Formula, Symmetry, Functional, Heat of formation [eV atom⁻¹]
GaAlP2Te4Se4, P1, HSE06 hybrid DFT, -0.25